DFT results

rhombohedral InRh$_3$Mg$_3$ (R$\bar{3}$m), Co$_{Rh}$, dopant: Co, 8.33%; HSE06; electronic DOS in a window of about ±0.4 eV centered on the Fermi energy 0.245 states/eV per atom
hexagonal Al$_3$NiCoW$_3$ (P$\bar{6}$2c); EAM (force field); average volume per atom 16 A^3/atom
trigonal CdGeTeO$_6$ (P312); MACE-MPA-0 (machine-learned potential) (remark: without LO-TO splitting); highest-frequency Γ mode without LO–TO splitting 675 cm⁻¹
monoclinic silicon(IV) oxide (P2$_1$/c), (001)-oriented surface, 4.1 Å thick film; r²SCAN+D3(BJ)-ATM; E$_{surf}$ 0.7 J m⁻²; vs experiment: SiO2 (phase not stated): mean surface energy 0.287 J/m² (surface free energy in vacuo)
orthorhombic IrY$_2$Si (Amm2), (010)-oriented surface, 4.1 Å thick film; PBEsol; electronic DOS in a window of about ±0.2 eV centered on the Fermi energy 1.055 states/eV per atom
trigonal PbThI$_6$ (P$\bar{3}$1c), S$_{I}$, 1-in-24 replacement; SevenNet-0 (machine-learned potential); energy of substitution 0.7 eV
Rh3Ni2CuAl6 (C2/m), Ag substituting for Rh (site 1 of 2), 1 in 9; r2SCAN; energy of substitution 2.5 eV
In2Al2NP3 (P3m1), neutral N vacancy, 32-atom cell; HSE06 (remark: doubtful); total magnetization of the cell 0.500 Bohr magnetons; maximum atom-resolved spin moment 0.053 Bohr magnetons
rhombohedral SmNaTe$_2$ (R$\bar{3}$m); PBEsol+SOC; electronic DOS in a window of about ±0.2 eV centered on the Fermi energy 2.339 states/eV per atom; maximum atom-resolved spin moment 5.246 Bohr magnetons; maximum on-site orbital magnetic moment (absolute value) 2.014 Bohr magnetons
trigonal Al$_2$NiTi (P3m1); r2SCAN; unit cell dimension a 2.799 Å; cell length c 8.488 Å
tetragonal ordered ZrCuSi$_{0.5}$Ge$_{0.5}$As (P$\bar{4}$m2); r2SCAN; average volume per atom 16 A^3/atom
trigonal Zr$_4$CN$_3$ (P$\bar{3}$m1), (10$\bar{1}$0)-oriented surface, 13.8 Å thick film; HSE06 (remark: doubtful: it includes the strain energy of another functional's geometry); E$_{surf}$ 2.3 J m⁻²